DFT results

At the rVV10 level, a neutral H interstitial in TaWV2S8 in P-6m2 (36-atom cell) shows a largest shift of a host atom of 0.206 Å. At the r²SCAN level, neutral Kr_i in zincblende LiBr (54-atom host supercell) shows a largest shift of a host atom of 2.025 Å. According to r²SCAN, a neutral Bi vacancy in SrBiAs in Cmcm (30-atom cell) (remark: doubtful: the cells may differ in a second way, such as a distortion that only some of them made, so their differences needn't come from the stated change) has a largest shift of a host atom of 0.332 Å. At the r²SCAN level, neutral V_Mg in Mg2Y3Ag in P4/mmm (24-atom host supercell) shows a largest shift of a host atom of 0.091 Å. At the PBEsol level, neutral Ni_i in Sr2Pt4NiGa3 in P-4m2 (30-atom host supercell) shows a largest shift of a host atom of 0.604 Å. At the PBEsol level, a neutral Si interstitial in GeSi15 in Pmm2 (32-atom cell) shows a largest shift of a host atom of 0.153 Å. At the r²SCAN level, neutral V_Pd in PdAu2Zn2 in R-3m (35-atom host supercell) shows a largest shift of a host atom of 0.090 Å. According to r²SCAN, neutral N_i in Sc4GeSe3 in I4/mmm (32-atom host supercell) has a largest shift of a host atom of 0.370 Å. At the r²SCAN level, neutral H_i in Rh3Al4 in R-3m (28-atom host supercell) shows a largest shift of a host atom of 0.084 Å. According to r²SCAN, neutral Sc_i in Mg2ScSbO6 in R3 (40-atom host supercell) has a largest shift of a host atom of 0.496 Å. At the r²SCAN level, a neutral Se interstitial in Cd5ZnSeTe5 in Cm (36-atom cell) shows a largest shift of a host atom of 1.361 Å. According to r²SCAN+rVV10, neutral Se_i in Sn3Ge3Se2Te4 in P1 (24-atom host supercell) has a largest shift of a host atom of 1.012 Å.